Calculated properties

(2×1)-reconstructed silicon (100) surface with one fluorine atom bonded to each dimer atom, recoil ejection of SiF from the surface, COM kick to SiF along the outward normal, 3 Si-Si bonds to slab, group's Si at depth 1.51 Å from topmost atom, A_cell = 1.18 nm², T = 0 K / r²SCAN+rVV10 on r²SCAN geometries (remark: the same calculation in r2SCAN missed its lab check on differences between elements' cohesive energies) / frozen-atom removal energy (to take neutral SiF far away with every atom frozen): 6.41 eV